Computed values

triclinic ordered YAl0.75Ga0.25O3 (space group P-1, #2)
functional: PBEsol
static dielectric constant κ: 17.6

tetragonal LiZn2ScO4 (space group I-42m, #121)
functional: PBEsol
static dielectric constant κ: 8.5

LaYV2O8 (space group I-4), -2% biaxial strain in the (100) plane
functional: r2SCAN
static dielectric constant κ: 16.5

Cd2Mg2S3Se (space group R3m)
functional: r2SCAN
static dielectric constant κ: 7.6